| compound | symmetry | case | functional | remark | total spin moment ms of the cell [Bohr magnetons] | maximum local spin moment [Bohr magnetons] |
|---|---|---|---|---|---|---|
| 3C-CSi | No. 216 | vanadium on the silicon site, 12.5% V doping | r2SCAN meta-GGA | - | 1 | 0.837 |
| Sr4Ti3O10 | I4/mmm | Y substituting for Sr (9-fold site), 25% Y | r2SCAN+rVV10 | doubtful | 0.360 | 0.131 |
| F6InLiRb2 | No. 225 | Vac_Rb[0], 40-atom supercell | r2SCAN meta-GGA | - | 1 | 0.047 |
| ordered Sn0.0625Ge0.125Si0.8125 | No. 111 | In_Ge (site 1 of 2), substituted fraction x = 1/4 | DFT (PBEsol) | doubtful | 0.236 | 0.020 |
| Nb4O12V | No. 1 | F_i[0], 34-atom supercell | DFT (PBEsol) | - | 1 | 0.655 |
| As5B2Ga3 | No. 44 | Vac_As[0] (next to 1 B), 50-atom supercell | r2SCAN meta-GGA | - | 1 | 0.195 |
| tetragonal CaO4W | - | Y_Ca, 12.5% Y doping | DFT (PBEsol) | - | 1 | 0.119 |
| CsI6Rb2Y | No. 146 | Te_I (site 1 of 2), substituted fraction x = 1/18 | r2SCAN+D3(BJ)-ATM | - | 1 | 0.585 |